crystal & space group & functional & result \\
\hline
W-Fe-Ir compound WFe2Ir & P4/mmm & DFT-r2SCAN & density of states at the Fermi energy 0.56 per eV per atom \\
TcCeAsN & P4/nmm & DFT-r2SCAN & optical dielectric constant (real part, 633 nm) 6.6; optical dielectric constant (imaginary part, 633 nm) 16 \\
Zr-Pd-In compound Zr2PdIn & P4/mmm & DFT-r2SCAN & V/N 20 Å³/atom \\
TaS4I & C2/c & r2SCAN+rVV10 & NN S–S separation 2.10 angstrom; closest Ta–S contact distance 2.50 angstrom; NN I–I separation 3.13 angstrom \\
Ba2Pd5Ge4 & Fmmm & DFT-r2SCAN & volume-normalised absorption cross-section of a small spherical particle in water over 400–700 nm 25 μm²/μm³; volume-normalised absorption cross-section of a small spherical particle in water over 700–1350 nm 8.6 μm²/μm³ \\
CaGa2Ge & Pnma & DFT-r2SCAN & L* value 83; CIELAB a* (+ red, − green) -1; b* value 4; C* (CIELAB color) 4 \\
lithium silver bismuth iodide (Li2AgBiI6) & R3 & r2SCAN+rVV10 & energy above the convex hull 28 meV/atom; cohesive energy E_c 2.55 eV per atom; D_calc 5.40 g cm⁻³; SOC-corrected formation energy -0.743 eV per atom \\
Pd2CuBi & P4/mmm & DFT-r2SCAN & formation energy from the elements -0.1 eV per atom \\
BaIrSn3 & I4mm & DFT-r2SCAN & unscreened free-carrier plasma energy ħω_p 3.52 eV; smallest principal value of unscreened ħω_p 3.21 eV; lowest volume plasmon energy E_p 12.58 eV; solar energy absorption of an opaque layer 43 %; daylight transmission at 10 nm thickness 28 %; spectral width of the hyperbolic regime 0.00 eV \\
scandium hafnium titanium nitride (Sc4Hf3TiN8) & R-3m & DFT-r2SCAN & ρλ along the worst axis 12.9 ×10⁻¹⁶ Ω m² \\
AgBrCl6 & P-1 & DFT-r2SCAN & bandgap (r2SCAN, SOC not included) 0.74 eV \\
strontium scandium fluoride (SrSc2F8) & C2/m & r2SCAN shifted to the HSE06 gap & n (λ = 589 nm, E at 34° to c) 1.57; n(589 nm) at 24° from the a axis 1.59; refractive index along the b axis at 589 nm 1.60 \\